Computed values

Q: What does DFT-PBEsol give for 33R-SiC (-1% biaxial strain in the (11-20) plane)?
A: The wavenumber of the lowest-lying optical phonon at the Brillouin zone centre (negative if imaginary) is 81.68 1/cm, the direction-averaged optical dielectric constant is 7.145 and the zero-frequency electronic refractive index (directional average) is 2.673.
As measured, unstrained SiC (hexagonal, P63mc) has a refractive index of 2.68 (single crystal, at 495.9 nm, 298 K). As measured, unstrained SiC (α) has an electronic permittivity of 6.7 (from n squared).